DFT results

## Ga4TeSe3 (#156), under uniaxial strain of +0.75% in the [1-100] direction
PBE+D3(BJ) results
⟨ε⊥⟩: -0.184 %

## alpha-B (#166), under uniaxial strain of +1.5% in the [1-100] direction
r2SCAN meta-GGA results
⟨ε⊥⟩: -0.198 %

## InGaScAlO6 (R3), -1.5% uniaxial strain along [0001]
GGA-PBE results
⟨ε⊥⟩: 0.355 %

## NaGe5 (#113), under uniaxial strain of +1% in the [110] direction
r2SCAN meta-GGA results
⟨ε⊥⟩: -0.121 %

## Ru2Co2NiSi10 (R3m), +0.75% uniaxial strain along [0001]
GGA-PBE results
⟨ε⊥⟩: -0.224 %

## ThCr2Si2-type BaNi2As2, under uniaxial strain of -1.2% in the [110] direction
GGA-PBEsol results
⟨ε⊥⟩: 0.518 %

## Ge7Si (#156), under uniaxial strain of -0.75% in the [11-20] direction
GGA-PBEsol results
⟨ε⊥⟩: 0.149 %

## magnesite (MgCO3) (#167), under uniaxial strain of +1.2% in the [11-20] direction
GGA-PBE results
⟨ε⊥⟩: -0.311 %